{"compound": "Ba2HgNpS6", "space_group": "P2_1/c, #14", "system": "237Np nuclear gamma resonance (NGR) spectrum", "method": "r2SCAN+rVV10", "isomer shift against NpAl2 (Np) [mm/s]": -34}
{"compound": "Pb2CdNpO6", "space_group": "P2_1/c, #14", "system": "237Np nuclear gamma resonance (NGR) spectrum", "method": "r²SCAN", "isomer shift against NpAl2 (Np) [mm/s]": -60}
{"compound": "Rb2NpI4Cl2", "space_group": "C2/m, #12", "system": "237Np nuclear gamma resonance (NGR) spectrum", "method": "r²SCAN", "isomer shift against NpAl2 (Np) [mm/s]": -1}
{"compound": "AgCuNpCl6", "space_group": "P-31c, #163", "system": "237Np nuclear gamma resonance (NGR) spectrum", "method": "r2SCAN+rVV10", "isomer shift against NpAl2 (Np) [mm/s]": -2}
{"compound": "BaNpSe3", "space_group": "Pnma, #62", "system": "237Np nuclear gamma resonance (NGR) spectrum", "method": "r2SCAN+rVV10", "isomer shift against NpAl2 (Np) [mm/s]": 1}
{"compound": "KLi2NpBr6", "space_group": "R3", "system": "237Np Mössbauer spectrum", "method": "r²SCAN", "isomer shift against NpAl2 (Np) [mm/s]": 29}
{"compound": "K3InNp2S6", "space_group": "C2/m, #12", "system": "237Np nuclear gamma resonance (NGR) spectrum", "method": "r2SCAN+rVV10", "isomer shift against NpAl2 (Np) [mm/s]": 20}
{"compound": "TlCuNpSe3", "space_group": "Cmcm", "system": "237Np Mössbauer spectrum", "method": "r2SCAN+rVV10", "isomer shift against NpAl2 (Np) [mm/s]": 3}
{"compound": "CsNpSbO6", "space_group": "Imma, #74", "system": "237Np nuclear gamma resonance (NGR) spectrum", "method": "r²SCAN", "isomer shift against NpAl2 (Np) [mm/s]": -61}
{"compound": "Rb2InNpO6", "space_group": "Fm-3m, #225", "system": "237Np nuclear gamma resonance (NGR) spectrum", "method": "r²SCAN", "isomer shift against NpAl2 (Np) [mm/s]": -79, "quadrupole coupling (Np) [mm/s]": 0.00}
{"compound": "Pa2NpO7", "space_group": "R-3m", "system": "237Np Mössbauer spectrum", "method": "r²SCAN", "isomer shift against NpAl2 (Np) [mm/s]": -4}
{"compound": "BiCdNpO6", "space_group": "P-31c, #163", "system": "237Np nuclear gamma resonance (NGR) spectrum", "method": "r²SCAN", "isomer shift against NpAl2 (Np) [mm/s]": -80}